diamond cubic silicon, C$_{Si}$–Sb$_{Si}$, charge 0, spin 1/2, about C3v symmetry, nucleus: Si with 3 Si at 2.34 Å and 1 Sb at 2.57 Å, 4.32 Å from the atom with the most spin, mean of 3 alike by r2SCAN on HSE06 geometries → atomic spin population (Voronoi partitioning) 0.047 electrons